Calculations on a Si dangling bond (backed by one Ge, one O and one Si) near the interface of HfO2/SiO2 on Si0.75Ge0.25(001) strained to Si (0.6 Å into the Si0.75Ge0.25 from interface 1, the upper (001) face of Si0.75Ge0.25 against SiO2, total charge 0, reaction: Si• + H2S → Si-SH + H) with RPBE (remark: one path at one site in one model; the released atom ends up bonded, not free; more than one step, with one saddle converged; not checked against measurements) yield an energy of the transition state relative to the neutral dangling bond alone and H2S in the gas of 1.87 eV.